Calculated properties

We ran DFT (r2SCAN) on (10-10) cleavage with Se replacing N atoms at the fracture plane in AlN (space group P63mc) (wurtzite structure, 1.62 Se per nm² or 1 per 4 primitive cells of the plane, neutral cell, cut between atomic planes 1.79 Å apart, with Al and N outermost on both sides) (remark: not checked against measurements; may depend on the slab's thickness) and found that its change in relaxed cleavage energy per selenium atom (energy of segregation from the crystal to the cleaved surface, negative means embrittlement) is -5.38 eV, its relative change in relaxed work of separation with respect to the pure crystal is -28.8 % and its relaxed W_sep (total for the two surfaces) is 3.45 J/m^2.
We ran DFT (r2SCAN) on MgZnO2:Zr (space group Pmc2₁) with Zr substituting 12.5% of Mg, [Zr_Mg] = 2.6×10²¹ cm⁻³ (ordered alloy, periodic array of neutral dopants, at the undoped r2SCAN lattice, site symmetry m, no spin-orbit coupling) (remark: not checked against measurements; the host is distorted throughout the cell; another form is close in energy, and other methods may prefer it) and found that its center of the conduction-band Zr d level relative to the valence band edge is 5.79 eV, its lower edge of the resonant Zr d level in the CB with respect to the VBM is 4.76 eV, its maximum energy of the Zr d band within the conduction band (VBM = 0) is 7.31 eV, its electron filling of the zirconium d level resonant with the conduction band is 0.0 % and its Zr character of the Zr d level in the conduction band is 50 %.
We ran DFT (r2SCAN) on B diffusion along the coincidence interface of Rh(111) with Ti-terminated TiN(111) (matched at 16:13 surface cells, rotated by 13.9°, TiN strained by -0.4% and -0.4%) (remark: this method missed its lab check; an idealized interface) and found that its solute segregation energy from the preferred site in bulk rhodium (negative for binding) is -0.28 eV.
When perovskite (BaZrO3)_8 containing 1 substitutional Cd at Ba positions (stress-free, space group Pm) is calculated with r2SCAN+rVV10 (remark: not checked against measurements), the effective coordination number (ECN) of cadmium is 4.7, the largest cadmium shift from the ideal position is 0.64 Å, the average bond length d_av of Zr is 2.103 Å, the minimum bond length around Zr is 2.062 Å, the effective coordination number (ECN) of zirconium is 6 and the largest zirconium shift from the ideal position is 0.07 Å.
When Ti-for-Ni substitution at the Σ5 (210)[001] STGB of fluorite NiSi2 (one solute atom per 1.30 nm²) is calculated with RPBE (remark: not checked against measurements; the cut leaves faces that lie above the crystal's plain ones), the solute-induced change in the work of separation per solute atom in the Rice-Wang model, solute staying where cleavage leaves it (negative = embrittling) is 0.26 eV.
When a substitutional cadmium impurity at the silicon site (Cd_Si) in Ni3Si (space group Pm-3m) is calculated with DFT (r2SCAN) (remark: not checked against measurements), the Cd impurity formation energy, referenced to bulk Cd and bulk Si is 2.75 eV.
When the reaction GeCl3* → GeCl2* + Cl* (decomposition of an adsorbed fragment; the group's Cl moves to a surface Si atom that is two bonds from its site, and its Ge atom bonds to a surface Si atom that is two bonds from its site) at the two atoms of one dimer (Si-GeCl3 and Si-Cl) on otherwise clean Si(001)-2×1 (2.36 nm² cell) is calculated with r2SCAN+rVV10 (remark: this method missed its lab check on barriers; may be too high, as neighbouring dimers tilt alike at a saddle; the path was followed in a higher electronic state; the surface rearranged as it relaxed), the activation barrier from the start of the path is 0.35 eV and the reverse barrier height E_b,rev is 1.40 eV.
When interstitial Cl in the Si4O5N2/Si(001) interface region (0.1 Å into the Si from interface 2, bonded to 1 Si at charge +1, bonded to 1 Si at charge -1) is calculated with DFT (r2SCAN) (remark: one site in one model; shallow levels aren't counted; includes a wider rearrangement of the stack; the defect moves or rebonds away from this site), the ground-state charge state in the p-type limit (E_F at the Si VBM) is 1 e and the q at E_F = E_CBM of Si is -1 e.
When the etch step (*F)(*O)3ZnF → the surface without it + ZnF2(g) (ZnF2 leaving; once the site has reacted with 2 HF) on clean wurtzite ZnO(10-10) surface (1.34 nm² cell) is calculated with rev-vdW-DF2//r2SCAN+rVV10 (remark: not checked against measurements; a higher saddle may lie on the way; it's only for a move to another site; the saddle may be that of another motion), the activation energy E_a is 2.30 eV, the E_a,rev (from adsorbed products) is 0.69 eV and the overall activation barrier including desorption (largest uphill energy difference from any state to a later one) is 3.02 eV.
When a substitutional silver impurity at the aluminum site (Ag_Al) in corundum (Al2O3) (charge +1, spin 1/2, about C1 symmetry, nucleus: O with 3 Al at 1.85 to 1.99 Å and 1 Ag at 2.12 Å, 2.12 Å from the atom with the most spin) is calculated with r2SCAN on HSE06 geometries (remark: in a test radical the isotropic part was over 25% off the all-electron value), the isotropic ¹⁷O hyperfine constant A_iso is -63.4 MHz and the ¹⁷O anisotropic hfi parameter (A∥ − a)/2 is -39.9 MHz.
We ran r2SCAN+rVV10 on Ce-alloyed polar Pca2₁ Hf0.5Zr0.5O2 with Ce on 12.5% of cation sites ((001) film at +2% biaxial strain, one quasi-random Hf14Zr14Ce4O64 cell, uniform polarization reversal with oxygen crossing the cation planes, through Pbcm) (remark: this method missed its lab check; real films switch at far lower fields) and found that its intrinsic coercive field from the maximum slope of the switching path, forward is 13.9 MV/cm and its intrinsic coercive field for backward switching, from the steepest slope of the energy path is 13.8 MV/cm.
When a substitutional niobium impurity at the hafnium site adjacent to a substitutional nitrogen impurity at the oxygen site (Nb_Hf–N_O) in m-HfO2 (charge -1, spin 1/2, on the O site with 4 Hf at a mean 2.20 Å, about C1 symmetry, nucleus: Hf with 6 O at 2.06 to 2.25 Å and 1 N at 2.12 Å, 3.34 Å from the atom with the most spin, mean of 2 alike) is calculated with hybrid DFT (HSE06) (remark: hardly checked against measurements for such a metal; the isotropic part lacks core polarization), the hafnium-177 hyperfine interaction tensor eigenvalue closest to zero is 18.5 MHz, the ¹⁷⁷Hf principal hyperfine coupling constant (middle by magnitude) is 19.5 MHz and the largest-magnitude principal value of the ¹⁷⁷Hf hyperfine tensor is 20.4 MHz.
We ran hybrid DFT (HSE06) on Sb on S's site in free-standing monolayer 1T-ZrS2 (remark: a lower bound, as the guest's own compounds aren't counted; not checked against measurements) and found that its ΔH_f(q = 0), Zr-rich, Sb referenced to its elemental solid is 0.72 eV and its ΔH_f(q = 0), S-rich, Sb referenced to its elemental solid is 3.37 eV.
When hydrogen at an interstitial site adjacent to a substitutional chlorine impurity at the oxygen site (H_i–Cl_O) in monoclinic ZrO2 (charge +1, spin 1/2, on the O site with 3 Zr at a mean 2.09 Å, about C1 symmetry, nucleus: Zr with 7 O at 2.05 to 2.29 Å, 3.17 Å from the atom with the most spin) is calculated with hybrid DFT (HSE06) (remark: this charge is never the stable one), the net spin within the atom's Voronoi cell is 0.126 electrons, the s-projected spin magnetization within the atom's PAW sphere is 0.008 electrons, the atomic p spin population ρ_p (PAW sphere) is 0.001 electrons, the d contribution to the site's PAW-sphere spin magnetisation is 0.089 electrons and the f-electron spin density integrated over the atomic PAW sphere is 0.001 electrons.
We ran PBEsol on r2SCAN geometries on K migration by the vacancy mechanism in TaSi2 (space group P6222) (on Si's site, paired with a vacancy of Si) (remark: not checked against measurements) and found that its solute–vacancy binding energy (positive = attractive) is 2.00 eV.
We ran DFT (r2SCAN) on an O atom (bonded to 2 In and 2 Zn; 3.69 Å from the defect) at interstitial H (charge +1; as a hydroxyl; nearest metals Zn at 2.4 Å, Zn at 2.5 Å, In at 2.6 Å, In at 2.7 Å and In at 2.7 Å) in In-Zn-O in the amorphous phase (In:Zn at. ratio 1:3) (remark: such values missed their lab check; a learned potential made the glass) and found that its ¹⁷O C_Q is 2.89 MHz and its EFG asymmetry parameter η is 0.80.